Calculated properties

Within HSEsol, the (11-20) face of AgAlSe2 (silver aluminium selenide) (P3m1) (thickness t = 3.7 Å) is found to have an electron affinity of 3.14 eV.
Within LDA, the (010) surface of LiSeAsS (Cm) (13.2 Å film) is found to have an electron affinity of 4.78 eV.
Within HSE06, the (010) surface of KHg2AlS4 (I222) (11.2 Å film) is found to have an electron affinity of 3.87 eV.
Within SCAN, an atomically thin sheet of HfSe2 (hafnium diselenide) (R-3m) (4-layer stack) is found to have an electron affinity of 5.09 eV.
A (11-20)-oriented film of NiF3 (nickel trifluoride) (~10 Å thick, outermost F replaced by H) was studied in HSE03, where its electron affinity equals 6.81 eV.
Within SCAN+rVV10, a (100)-oriented film of ordered Cd0.6Zn0.4S (~8 Å slab cut parallel to {110} of the cubic parent structure, with Te occupying the outermost S sites) is found to have an electron affinity of 3.54 eV.
Within r2SCAN, laurionite-type HPbOI (010) (thickness t = 10.4 Å) is found to have an electron affinity of 2.35 eV.
An atomically thin sheet of PbMn2Br6 (C2/m) (layer count 1) was studied in r2SCAN+D3(BJ), where its electron affinity equals 3.70 eV.
Within r2SCAN+D3(BJ)-ATM, a sheet of GaAlSe3 is found to have an electron affinity of 3.92 eV.
Within HLE17, Ag3AsSe4 (100) (Pmn21) (thickness t = 8.0 Å) is found to have an electron affinity of 4.79 eV.
The (001) face of CrBr2 (chromium dibromide) (P42/mnm) (thickness t = 3.7 Å) was studied in PBEsol+U, where its electron affinity equals 5.20 eV.
Within vdW-DF3-opt1, ordered CdS0.75Te0.25 (010) (Cm) (thickness t = 6.4 Å) is found to have an electron affinity of 4.25 eV.
ZnGa4As4S (11-20) (R3m) (thickness t = 6.0 Å) was studied in PBEsol, where its electron affinity equals 4.77 eV.
The (10-11) surface of MgHfO3 (R-3) (8.7 Å film) was studied in r2SCAN+D3(BJ), where its electron affinity equals 2.40 eV.
Within HSE06+D3(BJ), an atomically thin sheet of SnTeS4 (Pmn21) (layer count 1) is found to have an electron affinity of 4.90 eV.
ordered In0.6Ga0.4P0.4Sb0.6 (11-20) (R3m) (thickness t = 6.5 Å) was studied in r2SCAN+D4, where its electron affinity equals 4.51 eV.